At the PET-OMat-S+D3(BJ) (machine-learned potential) level, rhombohedral ScSb3Se2Te4 (#160) shows an atomic volume of 29.2 Å3/atom.